Calculated properties

PBEsol on HSE06 geometries predicts that a V_O center in sinoite (Si2N2O) (charge -1, spin 1/2, about C1 symmetry, nucleus: Si with 3 N at 1.79 to 1.84 Å and 1 Si at 2.38 Å, with the most spin) has a spin density integrated over the atom's Voronoi cell of 0.260 electrons.
B2GP-PLYP-D3(BJ)//ωB97X-D3(BJ) gives F⁺ fragment ion production via e⁻ + RuF3Cl → RuF2Cl + F⁺ + 2e⁻ in the gas phase (remark: not checked against measurements; a ground state's spin is unsure) a reaction threshold energy from thermochemistry at 0 K of 20.50 eV.
DFT-r2SCAN gives an In atom (neighbours O at 2.08, 2.12, 2.25 and 2.32 Å; nearest metal Ga at 2.95 Å; 1.89 Å from the defect) with the most spin in its sphere at an O vacancy (charge +1; the missing O was bonded to 1 In and 2 Zn; nearest metals In at 1.9 Å, Zn at 2.4 Å, Zn at 2.7 Å, Ga at 3.2 Å and Ga at 3.4 Å) in low-density amorphous InGaZnO4 (4.75 g/cm³) (remark: not checked against measurements; a learned potential made the glass; this method's Ga and In couplings were 30 to 70% too small in two measured radicals; the isotropic part lacks core polarization; this form is never the stable one in HSE06) a ¹¹⁵In hyperfine tensor average (A_xx + A_yy + A_zz)/3 of 4557 MHz, a smallest-magnitude eigenvalue of the In-115 hyperfine matrix of 4475 MHz, a ¹¹⁵In HFCC (intermediate-magnitude principal component) of 4478 MHz and a principal value of A(¹¹⁵In) with the largest magnitude of 4719 MHz.
DFT-PBEsol predicts that polar orthorhombic HfO2 (space group Pca2_1) with 6.25% of the cations replaced by Sc and 3.12% of the anions replaced by F (unstressed, a single quasi-random Hf30Sc2O62F2 supercell, uniform P reversal in which polar and spacer layers trade places) (remark: the same calculation in r2SCAN+rVV10 missed its lab check; another path to the same state is lower; real films switch at far lower fields) has an E_c (intrinsic, max. path slope, forward) of 17.5 MV/cm and an intrinsic coercive field from the maximum slope of the switching path, backward of 12.9 MV/cm.
LAK with a full core hole on r2SCAN geometries predicts that an O atom (neighbours In at 2.06 Å (which has 4 O), Zn at 2.10 Å (4 O), In at 2.19 Å (6 O), In at 2.32 Å (5 O)) in a-InGaZnO (In:Ga:Zn = 5:1:6) (pristine, quenched model 4, 1 eV broadening, energies calibrated against the measured ZnO peak) (remark: not checked against measurements; a learned potential made the glass) has an O K-edge XAS peak cross-section (1st of 2 peaks) of 0.80 Mb and an O K-edge absorption cross section at the 2nd of 2 peaks of 0.80 Mb.
G0W0@r2SCAN + r2SCAN relaxation energies gives C on Al's site in alpha-Al2O3 [R-3c] (remark: an unsure finite-size correction; the host's gap may be too narrow; not converged with the cell's size; not checked against measurements) an E(4-/5-) - E_VBM of 7.50 eV.
DFT-PBEsol gives W self-diffusion along the Σ11 (113)[1-10] symmetric tilt grain boundary in bcc W (remark: the same calculation in r2SCAN missed its lab check) a Q along [1-10] (formation + migration) of 2.57 eV, a Q along [33-2] (formation + migration) of 3.07 eV and an activation energy in the easiest direction minus the bulk value of -2.58 eV.
a collision-limit estimate on CCSD(T)//PBE0-D3(BJ) predicts that the gas-phase reaction [Ga(vinyl)3]2 → 2 Ga(vinyl)3 (remark: not checked against measurements; the dimer is a loose pair) has a log10 of an upper bound on the high-pressure rate constant in s⁻¹ at 200 °C of 12.1.
optB88-vdW//rev-vdW-DF2 gives the reaction Ru(tmm)(CO)3(g) + 2 N2H4(g) → Ru(s) + 4 HCN(g) + 3 CO(g) + 5 H2(g) (tmm: trimethylenemethane) (remark: this method missed its lab check, putting depositions too far uphill) a reaction energy without zero-point or thermal corrections of 6.58 eV, a Gibbs free energy change at 200 °C for gaseous reactants and products each at 1 bar of -0.94 eV, a Gibbs free energy change at 300 °C for gaseous reactants and products each at 1 bar of -2.20 eV and a Gibbs free energy change at 400 °C for gaseous reactants and products each at 1 bar of -3.47 eV.
PBEsol + Boltzmann transport with a constant mean free path gives WAl12 [Im-3] (r2SCAN structure) (remark: not checked against measurements) a three-axis average of the transverse orbital MR at a field-mean free path product of 100 T nm of 4.6 %, a three-axis average of the transverse orbital MR at a field-mean free path product of 1000 T nm of 110 %, a relative resistivity change from orbital motion in a longitudinal magnetic field, averaged over three axes at Bℓ = 100 T nm of 2.7 % and a relative resistivity change from orbital motion in a longitudinal magnetic field, averaged over three axes at Bℓ = 1000 T nm of 42 %.
DFT-PBEsol gives the 180° domain wall on (31-40) in wurtzite AgI (an IDB* with a kink every 3½ cells, whose step moves those kinks) (remark: not checked against measurements; a lower form on the path isn't counted) a domain wall energy per unit area of 16.7 mJ/m² and a domain-wall migration barrier per unit area of 21.1 mJ/m².
PBEsol on r2SCAN+rVV10 geometries gives an unsupported (001) nanosheet comprising 4 cationic layers of m-ZrO2 (P21/c) (after adsorption of 2 H2O per 27 Å² on each of the two surfaces) (remark: not checked against measurements; sensitive to the arrangement of H) an absolute vacuum-level difference between the two surfaces of 0.00 eV.
DD-PBE0 on HSE06 geometries gives a Nb_Si center in alpha-quartz SiO2 [#154] (charge -1, spin 1, about C2 symmetry, nucleus: Si with 4 O at 1.58 to 1.63 Å, 3.17 Å from the atom with the most spin, mean of 2 alike) (remark: the isotropic part lacks core polarization) an isotropic part of the ²⁹Si hyperfine tensor of -10.5 MHz and an axial component b of the ²⁹Si hyperfine tensor (A∥ = a + 2b) of -0.87 MHz.
LDA on r2SCAN geometries gives shear displacement of 1/3[2-1-10] across the (0001) slip plane in GaP [#186] (slip between the widely spaced atomic planes (shuffle)) (remark: not checked against measurements) a γ_us (normal relaxation only) of 1486 mJ/m².
DFT-r2SCAN gives Cu impurity in Ta2C [#164] (rich conditions defined by equilibrium with the elemental solids or by vacancy formation energies falling to zero, other intermetallic or compound phases disregarded) (remark: this method missed its lab check) a Ta-rich equilibrium activation enthalpy of diffusion via V_Ta, with its most stable site as the zero of energy of 7.97 eV and a C-rich equilibrium activation enthalpy of diffusion via V_Ta, with its most stable site as the zero of energy of 6.87 eV.
PBE0-D3(BJ) on r2SCAN+rVV10 geometries predicts that the reaction Si-C + HF → Si-F + H-C of one molecule with one Si-C bond in a-SiCN:H with 39 at.% H (modeled as Si36N22C28H54) (attack on one representative Si center with 1 H, 1 N and 2 C neighbors, breaking its 1.85 Å bond to C with 1 H and 3 Si neighbors at 106°, 110° and 116° to that bond) (remark: the glass is a bond-switching model) has a calculated band gap at Γ of the host cell before the molecule is added of 5.67 eV, a calculated band gap E_g of the simulation cell (Γ point, pre-reactive complex) of 5.69 eV, a calculated Γ-point band gap of the cell at the transition state of 5.62 eV and a calculated HOMO–LUMO gap of the product cell at Γ of 5.68 eV.
harmonic transition-state theory on RPBE//rev-vdW-DF2 predicts that the reaction MoO2(acac)2* + O* → MoO2(CH3C(O)CHC(CH2)O)(acac)* + OH* on Mo(111) (acac: acetylacetonate) has a log10 of the site-normalized forward rate constant in s⁻¹ at unit coverages, 200 °C of 6.9, a log10 of the site-normalized forward rate constant in s⁻¹ at unit coverages, 300 °C of 7.9, a log10 of the site-normalized forward rate constant in s⁻¹ at unit coverages, 400 °C of 8.6 and a log10 of the reverse rate constant in s⁻¹ at 300 °C, per site at unit coverages of 4.5.
one-shot HSE06 on r2SCAN+rVV10 orbitals and geometries predicts that a free-standing (001) film of 4 cation layers cut from monoclinic (P21/c) Hf0.5Zr0.5O2 (Hf and Zr in alternate planes, in-plane lattice relaxed, with areas as cut, bare) (remark: not checked against measurements; the film left that phase as it relaxed, and what it became depends on the search) has a surface excess energy per unit area relative to the parent crystal, averaged over both sides of 0.933 J/m2 and a ΔE vs. bulk monoclinic (P21/c) of 387.5 meV per cation.
PBE0-D3(BJ)//ωB97X-D3(BJ) predicts that the gas-phase ligand exchange Ta(CH3)3Cl2 + AlH3 → TaH(CH3)2Cl2 + AlH2(CH3) (remark: not checked against measurements) has a reaction enthalpy ΔH_r (298 K) of -8.4 kJ mol⁻¹.
one-shot HSE06 on r2SCAN+rVV10 orbitals and geometries predicts that a free-standing (112) film of 8 cation layers cut from tetragonal (P42/nmc) HfO2 (indexed on a 3.6 × 3.6 × 5.2 Å cell, with 1 × (O replaced by 2 Cl) on each face per 36 Å² cell) (remark: not checked against measurements; it may have no barrier to the lower form; only metastable; the k-mesh can miss a band edge) has an energy from the valence band maximum to the vacuum level (average of both surfaces) of 9.06 eV, an electron affinity averaged over both surfaces of 3.83 eV and a calculated energy band gap (counting any surface states) of 5.24 eV.
DFT-HSE06 predicts that Au_Si-C_Si in c-Si (charge state 0, total spin 1/2, point group approx. Cs) has a total gold spin population of 0.18 electrons, a total carbon spin population of 0.01 electrons and a total silicon spin population of 0.81 electrons.
PBE0-D3(BJ) gives gaseous W(NtBu)2Cl2 a permanent dipole moment of 3.60 D, an E(HOMO) of -7.13 eV, a calculated H-L gap of 5.20 eV, a ZPE of 673.1 kJ mol⁻¹, a S°_298 of 569 J/(mol K) and a harmonic frequency of the mode with the highest IR intensity of 1303 cm-1.
r2SCAN+rVV10 predicts that B-doped wurtzite Al0.67Sc0.33N with B on 8.33% of cation sites (biaxially strained (-3%) (0001) film, single Al28Sc16B4N48 SQS, coherent polarization reversal through the layered hexagonal phase) has a c-axis spontaneous polarization, half the polarization change on switching of 118.4 μC cm⁻², an average relative displacement of anions and cations on polarization reversal of 1.105 Å and a Z* of an anion averaged over its travel of -2.92 e.
rev-vdW-DF2 predicts that substitutional Ru at the Ti site 4.0 Å below the Al-terminated Al3Ti(110) surface has a vertical position of Ru above the clean surface's outermost atoms of -4.07 Å, a Ru offset from the lattice site of 0.04 Å, a distance from the ruthenium atom to its nearest aluminum neighbor of 2.63 Å, a Ru Bader charge of -2.17 e and a max. host atom displacement of 0.10 Å.
harmonic transition-state theory on optB88-vdW//rev-vdW-DF2 gives splitting of Rh(CH2CHCH2)2* into Rh(CH2CHCH2)* + CH2CHCH2* on the mixed aluminum/rhodium-terminated RhAl(110) surface (remark: the same calculation in rev-vdW-DF2 missed its lab check on barriers) a log10(k_1/s⁻¹), forward step, T = 200 °C of 8.4, a log10(k_1/s⁻¹), forward step, T = 300 °C of 9.4, a log10(k_1/s⁻¹), forward step, T = 400 °C of 10.1 and a log10 of the reverse rate constant in s⁻¹ at 300 °C, per site at unit coverages of 8.6.
HISS gives interstitially incorporated H close to where the SiO2 film meets the Si(001) substrate in model 2 (0.1 Å into the Si from interface 2, bonded to 2 Si at charge +1, bonded to 1 Si at charge -1, Fermi level at the VBM of Si, against H2 molecules) (remark: one site in one model; not checked against measurements) a formation energy, charge state 0 of 0.86 eV and a formation energy, charge state -1 of 2.39 eV.
r2SCAN-D4/SMD//B3LYP-D4 predicts that Si–N bond cleavage in Si(NH2)3-NHSi(CH3)3 (a cluster model of SiCN) by HF together with H3O⁺ in aqueous solution (reactants plus 3 explicit H2O, preformed etchant complex conc. 1 M, associative mechanism) (remark: this method missed its lab check; probably overstates the barrier, as another protonated group would leave first; ωB97M-V's Si-N barriers are far below those from measured etch rates) has a Δ‡G at 25 °C (greatest increase from the reactants or any preceding local minimum) of 52.1 kJ mol⁻¹ and a log10 of the per-bond transition state theory rate in s⁻¹ at 25 °C with 1 M preformed etchant complex of 3.7.
optB88-vdW//rev-vdW-DF2 gives Pt(111) slab with a CH2CHCH2 adsorbate layer (cell cross-section 1.29 nm^2) an E_form per adsorbate (mean, 5.4 nm⁻², reference states CH4(g), H2(g)) of 2.48 eV and an E_form per adsorbate (mean, 6.2 nm⁻², reference states CH4(g), H2(g)) of 2.77 eV.
HSE06 on r2SCAN geometries gives a Zn atom (neighbours O at 1.95, 1.97, 2.10, 2.11 and 2.48 Å; nearest metal Zn at 2.85 Å; 4.31 Å from the defect) at interstitial H (charge 0; as H on metal; nearest metals Zn at 1.7 Å, In at 2.0 Å, Zn at 2.7 Å, In at 2.8 Å and Zn at 3.2 Å) in a-InGaZnO (In:Ga:Zn = 1:1:4) (remark: a learned potential made the glass; the structure isn't a minimum in HSE06; the isotropic part lacks core polarization; this form is never the stable one in HSE06) an a_iso(⁶⁷Zn) of -12.1 MHz, a smallest-magnitude principal value of the ⁶⁷Zn hyperfine tensor of -10.8 MHz, a ⁶⁷Zn HFC tensor principal value of intermediate magnitude of -11.4 MHz and a largest-magnitude principal value of the ⁶⁷Zn hyperfine tensor of -14.0 MHz.
r2SCAN + SOC + Boltzmann transport with a constant mean free path predicts that Sc5Sn3 [#193] (crystal structure from r2SCAN) (remark: the same calculation in r2SCAN missed its lab check; a component's sign depends on the scattering that is assumed) has an ordinary R_H (B ∥ a, B → 0, 295 K) of -5.89 ×10⁻¹⁰ m³/C, an ordinary Hall coefficient R_0 in the low-field limit (T = 295 K, H ∥ c, negative for electrons) of -4.91 ×10⁻¹⁰ m³/C and a 295 K ordinary Hall coeff. (low field, avg. over directions, − for electrons, + for holes) of -5.56 ×10⁻¹⁰ m³/C.
unimolecular rate theory on CCSD(T)//PBE0-D3(BJ) predicts that gaseous MoOCl (10 Pa in 100 Pa of N2) (remark: the same calculation in ωB97M-V missed its lab check on main-group rates) has a log10(k_max / s⁻¹) for total one-step unimolecular decomposition at 100 °C, with k_max an upper bound of -54.1, a log10(k_max / s⁻¹) for total one-step unimolecular decomposition at 200 °C, with k_max an upper bound of -40.7, a log10(k_max / s⁻¹) for total one-step unimolecular decomposition at 300 °C, with k_max an upper bound of -31.9 and a log10(k_max / s⁻¹) for total one-step unimolecular decomposition at 400 °C, with k_max an upper bound of -25.8.
DFT (LDA) predicts that (Dy, Ta) co-doped rutile TiO2 with 1 Dy and 1 Ta on Ti sites in 8 formula units (Cm symmetry, lowest in energy of the configurations tested, zero-stress cell, axes as in ideal rutile (a ≤ b), single domain at constant strain and 0 K) (remark: the same calculation in r2SCAN+rVV10 missed its lab check; the cell is polar, so this may be a frozen ferroelectric's response; its symmetry isn't settled; undoped rutile TiO2 comes out much too soft) has a ⟨ε_s⟩ of 114, a static dielectric tensor component ε_aa of 121, an ε_b(0) of 121 and a static permittivity ε_c of 98.2.